r2SCAN molecular dynamics predicts that one impact of a neutral 25 eV H atom on bare (0001) face of Ru (incidence along the surface normal, lateral distance 0.77 Å to an Ru atom at the top and 1.30 Å to an Ru atom 2.0 Å below the top, slab temperature 0 K) (remark: one trajectory, not a mean; leaves out the loss to the electrons, which may be larger) has a greatest depth of the H (below the host's highest atom, negative above it) of 1.25 Å, a closest approach of the projectile to any Ru atom of 0.83 Å and a greatest recoil energy of any of the slab's Ru atoms of 0.73 eV.